First-principles data

## V5Cr3 (P4/mmm)
HSE06 hybrid DFT results
electronic DOS in a window of about ±0.2 eV centered on the Fermi energy: 0.957 states/eV per atom

## RhTeBr, neutral Te vacancy (V_Te) in a sheet, cell size N_atoms = 36
r2SCAN meta-GGA results
remark: doubtful
WF: 5.8 eV

## Ba2LaTaO6 (R-3), Ac-on-Ba substitution (Ac_Ba), substituted fraction x = 1/8
DFT (PBEsol) results
energy of substitution: 0.6 eV

## Ta2NbP(010) slab (Cmcm), 4.8 Å thin film
mBEEF results
electronic DOS in a window of about ±0.2 eV centered on the Fermi energy: 1.060 states/eV per atom

## Tl2HgBr4 (C2/m)
HSE06 hybrid DFT results
calculated E_g: 2.9 eV

## 2H-CuAlO2 (P63/mmc), Pb substituting for Al, 12.5% Pb
SOGGA results
remark: doubtful
net spin magnetization integrated over the cell: 0.127 μB
largest single-site spin moment (m_max): 0.028 μB

## BeCd2O3 (Cmc21)
SG4 results
remark: doubtful
harmonic mean of the directional hole effective masses: 1.377 m₀

## Ti6Mo3WRh2 (I4mm)
SG4 results
electronic DOS in a window of about ±0.4 eV centered on the Fermi energy: 0.982 states/eV per atom
mixing energy relative to Ti3Mo2Rh and Ti3W2Rh in the P4/mmm structure: 0.877 meV/atom

## WZnAl2 (I-4m2), Ta-on-W substitution (Ta_W), substituted fraction x = 1/9
HSE06 hybrid DFT results
energy of substitution: -0.2 eV

## La2Si2O7 (C2/m), (110) surface, 17.0 Å film
HSE06 hybrid DFT results
calculated E_g: 5.4 eV

## V3WRh8 (C2/m)
SOGGA11 results
remark: doubtful: it includes the strain energy of another functional's geometry
E_form: -0.3 eV per atom

## Ru2ZnAl3 (P4/mmm), (101) surface, 11.7 Å film
DFT-LDA results
electronic DOS in a window of about ±0.2 eV centered on the Fermi energy: 0.365 states/eV per atom

## ZrCu2Ga (Fm-3m), Hg-on-Ga substitution (Hg_Ga), substituted fraction x = 1/8
DFT (PBEsol) results
remark: doubtful
energy of substitution: 0.4 eV

## PtAu5Ag4 (P4/mmm)
PET-OMat-S (machine-learned potential) results
min. optical phonon freq. at Γ (imag. as negative): 23.32 1/cm

## WMo3C2 (P2), neutral interstitial O (O_i), cell size N_atoms = 24
DFT (PBEsol) results
electronic DOS in a window of about ±0.4 eV centered on the Fermi energy: 0.567 states/eV per atom

## Ba4C2N4Br2ICl (P1)
r2SCAN meta-GGA results
remark: doubtful
harmonic mean of the directional hole effective masses: 3.475 m₀

## Cs2CdPbO4 (P2/m)
MACE-MPA-0 (machine-learned potential) results
elastic Debye temperature θ_D: 254.9 K

## FeCo2Pd2Pt (Cm)
EAM (force field) results
modulus of rigidity (Hill average): 60.58 GPa
VRH Young's modulus: 164.9 GPa
maximum zone-centre phonon frequency ω_max of the modelled cell: 276.3 1/cm
Voigt-Reuss-Hill Poisson ratio ν_VRH: 0.361
longitudinal sound speed in the polycrystalline material: 4.755 km/s
transverse sound velocity v_t of the polycrystalline aggregate: 2.217 km/s

## PdNiZn5 (P4/mmm), neutral Zn self-interstitial (Zn_i), cell size N_atoms = 28
rVV10 results
electronic DOS in a window of about ±0.4 eV centered on the Fermi energy: 0.341 states/eV per atom

## MgScNiCu(110) slab (F-43m), 8.8 Å thin film
BLYP results
electronic DOS in a window of about ±0.2 eV centered on the Fermi energy: 0.698 states/eV per atom

## Au4Ag3In2 (C2/m)
PBEsol+D3 results
electronic DOS in a window of about ±0.2 eV centered on the Fermi energy: 0.294 states/eV per atom

## SiTe (P-3m1), sheet, 2 layers
MS-PBEl results
WF: 3.7 eV

## SnGeTe2 (C2), neutral Ge vacancy (V_Ge) (site 2 of 3), cell size N_atoms = 36
r2SCAN meta-GGA results
average displacement of first-nearest-neighbor atoms away from the defect site: 0.097 Å
greatest distance moved by any host atom: 0.206 Å

## Ag5BiTe6 (C2/m)
HSE06 hybrid DFT results
electronic DOS in a window of about ±0.4 eV centered on the Fermi energy: 0.460 states/eV per atom

## FeNiSe4(010) slab (P21/c), 11.6 Å thin film
DFT (PBEsol) results
specific surface energy: 0.6 J/m^2

## SrAu4In (F-43m)
DFT (PBEsol) results
E_form: -0.4 eV per atom

## Mg6Pt2Ag(10-10) slab (P-3m1), 11.9 Å thin film
DFT (PBEsol) results
WF: 3.8 eV

## Ti2NbCN2(110) slab (I4mm), 4.3 Å thin film
HSE06 hybrid DFT results
WF: 2.8 eV

## Ta2CrB6 (P6/mmm), P substituting for B (site 1 of 2), 1 in 24
BEEF-vdW results
remark: doubtful: it includes the strain energy of another functional's geometry
energy of substitution: 4.3 eV

## SrSn2Te3 (C2/m), Sb-on-Te substitution (Sb_Te) (site 1 of 2), substituted fraction x = 1/15
optB86b-vdW results
remark: doubtful: it includes the strain energy of another functional's geometry
energy of substitution: 1.5 eV

## La2Y4LiAg5 (I4/mmm)
r2SCAN meta-GGA results
E_form: -0.3 eV per atom

## TaRu2In(110) slab (Fm-3m), 4.5 Å thin film
WC results
remark: doubtful: it includes the strain energy of another functional's geometry
specific surface energy: 2.2 J/m^2